Computed values

## an isolated pair of neutral Tc and I atoms, lowest electronic state found, head-on collision, by centre-of-mass energy
scalar-relativistic LDA results
remark: not checked against measurements
apsis of the collision at 1 eV: 1.921 Å
apsis of the collision at 3 eV: 1.856 Å
apsis of the collision at 10 eV: 1.708 Å
apsis of the collision at 30 eV: 1.501 Å
apsis of the collision at 100 eV: 1.228 Å
apsis of the collision at 300 eV: 0.968 Å

## an isolated pair of neutral Ge and Hf atoms, lowest electronic state found, head-on collision, by centre-of-mass energy
scalar-relativistic r2SCAN results
remark: not checked against measurements
apsis of the collision at 300 eV: 0.885 Å
apsis of the collision at 1000 eV: 0.661 Å
apsis of the collision at 3000 eV: 0.4854 Å

## pair of neutral B and Os atoms in vacuum, lowest electronic state found, head-on collision, vs. center-of-mass energy
scalar-relativistic CCSD(T) results
remark: not checked against measurements; lacks spin-orbit coupling, which matters here
apsis of the collision at 1 eV: 1.372 Å
apsis of the collision at 3 eV: 1.320 Å
apsis of the collision at 10 eV: 1.205 Å
apsis of the collision at 30 eV: 1.042 Å
apsis of the collision at 100 eV: 0.820 Å
apsis of the collision at 300 eV: 0.616 Å

## an isolated pair of neutral He and N atoms, lowest electronic state found, head-on collision, by centre-of-mass energy
scalar-relativistic PBE0 results
remark: not checked against measurements
apsis of the collision at 1000 eV: 0.1141 Å
apsis of the collision at 3000 eV: 0.0506 Å

## an isolated pair of neutral Cu atoms, lowest electronic state found, head-on collision, by centre-of-mass energy
scalar-relativistic ωB97M-V results
remark: not checked against measurements
apsis of the collision at 1000 eV: 0.537 Å
apsis of the collision at 3000 eV: 0.3832 Å

## pair of neutral Li and Xe atoms in vacuum, lowest electronic state found, head-on collision, vs. center-of-mass energy
scalar-relativistic MP2 results
remark: not checked against measurements
apsis of the collision at 1000 eV: 0.3427 Å
apsis of the collision at 3000 eV: 0.208 Å

## pair of neutral As and Ta atoms in vacuum, lowest electronic state found, head-on collision, vs. center-of-mass energy
scalar-relativistic MP2 results
remark: not checked against measurements; lacks spin-orbit coupling, which matters here
apsis of the collision at 1 eV: 1.774 Å
apsis of the collision at 3 eV: 1.718 Å
apsis of the collision at 10 eV: 1.592 Å
apsis of the collision at 30 eV: 1.396 Å
apsis of the collision at 100 eV: 1.133 Å

## pair of neutral B and Nb atoms in vacuum, lowest electronic state found, head-on collision, vs. center-of-mass energy
scalar-relativistic LDA results
remark: not checked against measurements
apsis of the collision at 1 eV: 1.361 Å
apsis of the collision at 3 eV: 1.308 Å
apsis of the collision at 10 eV: 1.187 Å
apsis of the collision at 30 eV: 1.009 Å
apsis of the collision at 100 eV: 0.786 Å
apsis of the collision at 300 eV: 0.575 Å

## an isolated pair of neutral N and Fe atoms, lowest electronic state found, head-on collision, by centre-of-mass energy
scalar-relativistic r2SCAN results
remark: not checked against measurements
apsis of the collision at 1000 eV: 0.3561 Å
apsis of the collision at 3000 eV: 0.2211 Å

## pair of neutral Na and Si atoms in vacuum, lowest electronic state found, head-on collision, vs. center-of-mass energy
scalar-relativistic Hartree-Fock results
remark: not checked against measurements
apsis of the collision at 1 eV: 1.994 Å
apsis of the collision at 3 eV: 1.789 Å
apsis of the collision at 10 eV: 1.423 Å
apsis of the collision at 30 eV: 1.069 Å
apsis of the collision at 100 eV: 0.792 Å
apsis of the collision at 300 eV: 0.583 Å

## pair of neutral Al and Sc atoms in vacuum, lowest electronic state found, head-on collision, vs. center-of-mass energy
scalar-relativistic CCSD(T) results
remark: not checked against measurements
apsis of the collision at 1000 eV: 0.4266 Å
apsis of the collision at 3000 eV: 0.2689 Å

## an isolated pair of neutral N and Sn atoms, lowest electronic state found, head-on collision, by centre-of-mass energy
scalar-relativistic LDA results
remark: not checked against measurements
apsis of the collision at 1000 eV: 0.4475 Å
apsis of the collision at 3000 eV: 0.2867 Å